Compound, Space group, Functional, Result
Eu2B5O9Br, Pnn2, r²SCAN, magnetic polarization J 0.77 T
Cl8CsGeMn2, P-3, r²SCAN+U+rVV10, magnetic polarization J 0.33 T
FeCoPd4, C2/m, r²SCAN, magnetic polarization J 0.91 T; spin polarization at the Fermi level -48 %
Br2IMn, Cm, r²SCAN+U+rVV10, magnetic polarization J 0.39 T; spin polarization at the Fermi level 100 %
AsNa3Ni3O8, P-1, r²SCAN+U, magnetic polarization J 0.29 T
EuCdPb, P63mc, r²SCAN, magnetic polarization J 0.94 T; spin polarization at the Fermi level 60 %
F8Fe3Na2, C2/m, r²SCAN+U, magnetic polarization J 0.79 T
Hf2ZrCo3, P4/mmm, r²SCAN, magnetic polarization J 0.35 T; spin polarization at the Fermi level 60 %
Cr2Fe3MgO24P6V, P1, r²SCAN+U, magnetic polarization J 0.078 T
Ag2Cl6CuK, P1, r²SCAN+U+rVV10, magnetic polarization J 0.046 T; spin polarization at the Fermi level 5 %
CrNbSe5, P21/m, r²SCAN+rVV10, magnetic polarization J 0.22 T; spin polarization at the Fermi level 25 %
Ni10SrY, Pmmm, r²SCAN, magnetic polarization J 0.31 T; spin polarization at the Fermi level -62 %
Li2CrPaSe4, P2/m, r²SCAN, magnetic polarization J 0.34 T; spin polarization at the Fermi level 100 %
AuPd14Te, Amm2, r²SCAN, magnetic polarization J 0.11 T; spin polarization at the Fermi level -31 %
Na2PaU2Se6, C2/m, r²SCAN+rVV10, magnetic polarization J 0.26 T
CrH6KNa2, P21/c, r²SCAN, magnetic polarization J 0.27 T